When Pb$_{4}$SnS$_{4}$Se (#107) is calculated with PET-MAD-S 1.6 (machine-learned potential), the volume is 27.1 Å³ per atom.
We ran r²SCAN on the (110) B1 MgO surface (8.9 Å thick film) (remark: doubtful: it includes the strain energy of another functional's geometry) and found that its surface energy is 2.49 J/m². In experiments on MgO (Fm-3m), the surface energy is 1.2 J/m² (single crystal, solid-vapour).
When Ag6InSn (P4/mmm) is calculated with PBEsol, the lattice constant a is 4.130 Å, the lattice constant c is 8.322 Å, the density is 10.30 g/cm³, the mean distance to the nearest neighbour is 2.920 Å and the mean distance from Sn to its 12 nearest neighbours is 2.935 Å.
When the (11-20) surface of MgPbSSe (R3m) (4.0 Å film) is calculated with PBE, the calculated smallest direct gap is 2.664 eV.
When ordered Cd$_{0.75}$Zn$_{0.125}$Hg$_{0.125}$Se (#1) is calculated with PET-OMat-S (machine-learned potential), the bulk modulus is 46 GPa.
We ran SCAN on ZrPtSSe$_{3}$ (#156) and found that its density of states within about 0.4 eV of the Fermi level is 0.099 states/eV per atom.
When the (001) PdNiSi$_{2}$ surface (#11) (11.7 Å thick film) is calculated with rev-vdW-DF2 (remark: doubtful: the k-mesh, or the interpolation on it, may be too coarse), the density of states within about 0.2 eV of the Fermi level is 0.410 states/eV per atom.
When the (100) surface of Fe2AlB2 (Cmmm) (5.8 Å film) is calculated with PBEsol, the work function is 4.83 eV.
We ran PBE+D3(BJ) on W2S3Se (Pmn21) (remark: doubtful) and found that its mean electron mass is 0.48 electron masses.
We ran PBE on Cl substituting for C in a sheet of YCI (12.5% Cl) and found that its height between the outermost atoms is 7.126 Å, its mean distance from the doped site to its nearest neighbour is 1.886 Å and its change in area per atom is 2.401 %.
We ran r²SCAN+D3(BJ) on an ultrathin sheet of GeAsSe (#52) (3-layer-thick film) and found that its cleavage energy is 0.31 J/m².
We ran rSCAN on a sheet of Ga2TeSe (R3m) (2 layers) (remark: doubtful) and found that its ionization potential is 5.09 eV.
When WMoGe2Si2 (Amm2) is calculated with r²SCAN, the energy of formation is -0.16 eV per atom.
When Cd3WN4 (Pmn21) is calculated with LDA (remark: doubtful: it includes the strain energy of another functional's geometry), the energy of formation is -0.36 eV per atom.
When the (110) surface of BeFeCoSi (F-43m) (7.5 Å film) is calculated with LDA (remark: doubtful), the density of states within about 0.2 eV of the Fermi level is 0.889 states/eV per atom.
We ran HSE06 on Cd2Zn3S4Se (R3m) and found that its calculated smallest direct gap is 2.423 eV.